DFT results

[r2SCAN] HgAu₄Ge₂S₇ (#9): magnetic moment = 0.00 Bohr magnetons per atom
[r2SCANh] Sc₁₆Mo₇SeO₄₈ (#69): magnetic moment = 0.00 Bohr magnetons per atom
[r2SCAN] Eu₂CuH₆ (#225): magnetic moment = 0.00 Bohr magnetons per atom
[r2SCAN+D4] BiOS (#139): magnetic moment = 0.00 Bohr magnetons per atom
[optB86b-vdW] Zr₂SiAsTe₂ (#115): magnetic moment = 0.00 Bohr magnetons per atom
[r2SCAN+U] MnFeSiO5 (Pnnm): magnetic moment = 0.00 Bohr magnetons per atom
[r2SCAN+rVV10] Y₄CoTe (#11): magnetic moment = 0.00 Bohr magnetons per atom
[HSE06] BaLa₃Sc₄O₁₁(OH) (#6): magnetic moment = 0.00 Bohr magnetons per atom